## WO2Cl2 + SiH2I2 → WO2ClI + SiH2ClI (gas-phase ligand exchange)
r2SCAN-D4//ωB97X-D3(BJ) results
remark: not checked against measurements
activation enthalpy at 298 K (from separated reactants, singlet path): 92.2 kJ/mol

## Q³ α-cristobalite SiO2(101) surface (4.9 SiOH nm⁻²), band of the Hf-O stretch of OH bonded to Hf (mixed with the bend of OH bonded to Hf; the lower in wavenumber of 2 such; 2 modes per cell) at the reacting site before the step Hf-O-H* + HfCl4 → Hf-O-HfCl3* + HCl (earlier: HfCl4 binds at O-H and loses Cl as HCl, then H2O replaces the grafted group's Cl with OH, releasing HCl (three times)), 1.6 nm² supercell
r2SCAN+rVV10 results
remark: such values missed their lab check in r2SCAN+rVV10
harmonic wavenumber of the band's lowest mode: 536 cm-1
harmonic wavenumber of the band's highest mode: 551 cm-1
harmonic wavenumber (as seen by a field normal to the surface): 538 cm-1
harmonic wavenumber (as seen by a field parallel to the surface): 546 cm-1

## F-terminated Si(110) with one F per top-layer Si atom, etch step (*Si)SiF3 + Cl(g) → *Si• + SiClF3(g) (Cl• breaking the last Si-Si back bond; once the site has reacted with 2 F2), surface unit cell of 1.25 nm²
HSE06-D3(BJ)//r2SCAN+rVV10 with a CCSD(T) cluster correction results
remark: not checked against measurements; without the halogen atom's spin-orbit coupling
adsorption energy before reaction (negative if bound): -0.10 eV

## reaction Ni(CH2CHCH2)(Cp)* → Ni(Cp)* + CH2CHCH2* on Si-terminated NiSi2(111) precovered with 5.2 I per nm², 1.15 nm² surface supercell
optB88-vdW//rev-vdW-DF2 results
remark: the same calculation in rev-vdW-DF2 missed its lab check on clean surfaces' barriers
activation barrier from the adsorbed reactant: 0.66 eV